CuIr2Ta (I4/mmm), (100) surface plane, thickness t = 7.9 Å by rev-vdW-DF2 (remark: doubtful) -> electronic DOS in a window of about ±0.2 eV centered on the Fermi energy 0.773 states/eV per atom
RbCo2Se2 (I4/mmm), (101) surface, 7.4 Å film by HSE06 -> maximum site-projected spin moment 2.266 μB
NiF5 (C2/c) by r2SCAN+D3(BJ) (remark: doubtful: it includes the strain energy of another functional's geometry) -> E_f -1.18 eV/atom
SnAg2Zr (Fm-3m) by HSE06 -> atomic volume 19.7 Å³/atom
U2AsN2 (P-3m1), neutral U vacancy, relative to the pure elements, supercell of 30 atoms by LDA (remark: doubtful: it includes the strain energy of another functional's geometry) -> defect formation energy 4.86 eV
Zn3Rh2IrZr3 (P-62m), (10-10) surface plane, thickness t = 6.3 Å by PBEsol -> workfunction 3.91 eV
Ga2Ni2Ba (I4/mmm), (100) surface plane, thickness t = 6.2 Å by PBEsol -> workfunction 3.47 eV
GaCuPdBa (R3m), (11-20) surface plane, thickness t = 4.4 Å by WC (remark: doubtful: it includes the strain energy of another functional's geometry) -> specific surface energy 0.86 J/m2
Ga5Zn2Ag4 (C2/m), (001) surface plane, thickness t = 12.6 Å by HSE06 -> calculated band gap 0.00 eV
PdRhTi4 (P4/mmm) by PBEsol -> atomic volume 15.2 Å³/atom
NbTaSc2O8 (P2), Sc-site Y (site 2 of 2), site fraction 1/4 by r2SCAN -> a-axis lattice constant 4.893 Å, cell length b 5.700 Å, c lattice constant 5.154 Å, average distance from the dopant site to its 6 nearest neighbors 2.246 Å, lattice volume change on a per-atom basis 2.239 %
AlCuNi (Cmcm), (010) surface plane, thickness t = 17.6 Å by r2SCAN -> mean NN distance 2.461 Å, z_max − z_min of the slab's atomic positions 15.90 Å, minimum interatomic distance 2.446 Å
CuNiLaSi2, (100)-oriented slab, ~8 Å thick, indexed on the ordered crystal's axes by HISS+SOC -> electronic DOS in a window of about ±0.2 eV centered on the Fermi energy 0.405 states/eV per atom
PdTiSi (Pnma), (001) surface plane, thickness t = 14.7 Å by r2SCAN+D3(BJ) -> calculated band gap 0.00 eV
Mo3ZrS7Te (P3m1), neutral Mo vacancy (site 3 of 3), 36 atoms/cell by HSE06+D3(BJ) -> electronic DOS in a window of about ±0.4 eV centered on the Fermi energy 0.160 states/eV per atom
MgZn2S2Se (Imm2), (010) surface, 11.8 Å film by PBEsol -> specific surface energy 0.51 J/m2